Within rev-vdW-DF2, the band of the Si-O stretch of O bonded to Hf and Si (mixed with the Hf-O stretch of O bonded to Hf and Si; one mode per cell) at the reacting site after the step O-HfI3* + H2O → O-HfI2(OH)* + HI (earlier: HfI4 binds at O-H and loses I as HI) on Q³ α-cristobalite SiO2(101) surface (4.9 SiOH nm⁻²) (1.6 nm² surface cell) (remark: the product may have lower forms) is found to have a bond length averaged over the stretching bonds of 1.633 angstrom. The band of the Ga-O stretch of O bonded to Ga and Mo (mixed with the Mo-O stretch of O bonded to Ga and Mo; one mode per cell) at the reacting site before the step O-MoO2Cl* + H2O → O-MoO2(OH)* + HCl (earlier: MoO2Cl2 binds at O-H and loses Cl as HCl) on a-InGaZnO4 (6.9 OH/nm²) (1.2 nm² surface cell) was studied in PBEsol (remark: one small patch, and a learned potential made the glass), where its bond length averaged over the stretching bonds equals 1.835 angstrom.